First-principles data

Formula, Symmetry, Case, Theory, Remark, Integrated spin magnetization in the atom's Voronoi volume [electrons]
hafnia (HfO2), "Pca21, no. 29", "La_{Hf} defect, charge +1, spin 1, about C1 symmetry, nucleus: Hf with 7 O at 2.02 to 2.30 Å, 5.13 Å from the atom with the most spin, mean of 2 alike", r²SCAN on HSE06 geometries, "a lower, rearranged state exists; the defect's images may have set the spin's place; the electron may be partly the host's own", -0.011